| compound | symmetry | method | result |
|---|---|---|---|
| spinel Hf₃N₄ | - | DFT-r2SCAN | elastic constant C11 335 GPa; elastic constant C12 177 GPa; elastic constant C44 123 GPa |
| Ni3Sb2Te2 | C2/m | DFT-r2SCAN | elastic constant C11 154 GPa; elastic constant C12 58.4 GPa; elastic constant C13 54.8 GPa; elastic constant C22 162 GPa; elastic constant C23 67.3 GPa; elastic constant C33 148 GPa |
| La₄Co₃MnO₁₂ | P1̄ | r2SCAN+U | elastic constant C44 71.2 GPa; elastic constant C55 83.6 GPa; elastic constant C66 73.6 GPa; elastic constant C14 1.2 GPa; elastic constant C15 -3.5 GPa; elastic constant C16 1.8 GPa |
| VB3 | Amm2 | DFT-r2SCAN | elastic constant C44 232 GPa; elastic constant C55 220 GPa; elastic constant C66 222 GPa |